Computed values

CaZn3Ge2(100) (C2/m), 7.2 Å thick layer
functional: r2SCAN meta-GGA
mean nearest-neighbour distance: 2.561 Å
slab thickness between the outermost nuclei: 4.900 Å
minimum atomic pair distance r_min: 2.381 Å

RuRh3(0001) (P63/mmc), 4.3 Å thick layer
functional: r2SCAN meta-GGA
mean nearest-neighbour distance: 2.552 Å
slab thickness between the outermost nuclei: 2.108 Å
minimum atomic pair distance r_min: 2.552 Å

Sr2CaP4 (Fdd2), (010) surface, 8.6 Å film
functional: HSE06 hybrid DFT
mean nearest-neighbour distance: 2.556 Å
slab thickness between the outermost nuclei: 7.087 Å
minimum atomic pair distance r_min: 2.209 Å

AuCu3In(100) (Imma), 8.2 Å thick layer
functional: r2SCAN meta-GGA
mean nearest-neighbour distance: 2.576 Å
slab thickness between the outermost nuclei: 6.600 Å
minimum atomic pair distance r_min: 2.472 Å

Pd8Al, slab model of the (001) surface, t ≈ 8 Å, outermost Al atoms replaced with Ga
functional: DFT (PBEsol)
mean nearest-neighbour distance: 2.655 Å
vertical distance between the top and bottom atoms: 5.728 Å
distance from a substituent to the closest unsubstituted atom of the slab: 2.631 Å

Ru3Ga2Al(010) (Cmmm), 6.3 Å thick layer
functional: r2SCAN meta-GGA
mean nearest-neighbour distance: 2.569 Å
slab thickness between the outermost nuclei: 4.260 Å
minimum atomic pair distance r_min: 2.547 Å

TiGeN2O(010) (Cc), 6.0 Å thick layer
functional: HSE06 hybrid DFT
mean nearest-neighbour distance: 1.760 Å
slab thickness between the outermost nuclei: 5.589 Å
minimum atomic pair distance r_min: 1.720 Å

Ta5Sb4(001) (I4/m), 3.5 Å thick layer
functional: r2SCAN meta-GGA
mean nearest-neighbour distance: 2.681 Å
slab thickness between the outermost nuclei: 3.004 Å
minimum atomic pair distance r_min: 2.626 Å

BaMoO4(001) (P21/m), 14.9 Å thick layer
functional: HSE06 hybrid DFT
mean nearest-neighbour distance: 1.887 Å
slab thickness between the outermost nuclei: 12.74 Å
minimum atomic pair distance r_min: 1.737 Å

AgCu9(101) (P4/mmm), 5.1 Å thick layer
functional: r2SCAN meta-GGA
mean nearest-neighbour distance: 2.446 Å
slab thickness between the outermost nuclei: 4.912 Å
minimum atomic pair distance r_min: 2.392 Å

BaTiS4(001) (C2/c), 11.1 Å thick layer
functional: DFT (PBEsol)
mean nearest-neighbour distance: 2.309 Å
slab thickness between the outermost nuclei: 10.26 Å
minimum atomic pair distance r_min: 2.073 Å

MnCu4In(10-10) (P63mc), 4.2 Å thick layer
functional: DFT (PBEsol)
mean nearest-neighbour distance: 2.489 Å
slab thickness between the outermost nuclei: 2.968 Å
minimum atomic pair distance r_min: 2.375 Å

Hf4SnGe (P4/mcc), (101) surface, 6.3 Å film
functional: r2SCAN meta-GGA
mean nearest-neighbour distance: 2.766 Å
slab thickness between the outermost nuclei: 5.118 Å
minimum atomic pair distance r_min: 2.671 Å

B2PAs(110) (I-42d), 6.6 Å thick layer
functional: HSE06 hybrid DFT
mean nearest-neighbour distance: 1.941 Å
slab thickness between the outermost nuclei: 5.322 Å
minimum atomic pair distance r_min: 1.904 Å

VCrFe(100) (P4/nmm), 7.1 Å thick layer
functional: DFT (PBEsol)
remark: doubtful
mean nearest-neighbour distance: 2.390 Å
slab thickness between the outermost nuclei: 5.605 Å
minimum atomic pair distance r_min: 2.338 Å

Ta4NbW(110) (P4/mmm), 4.6 Å thick layer
functional: r2SCAN meta-GGA
mean nearest-neighbour distance: 2.664 Å
slab thickness between the outermost nuclei: 2.344 Å
minimum atomic pair distance r_min: 2.620 Å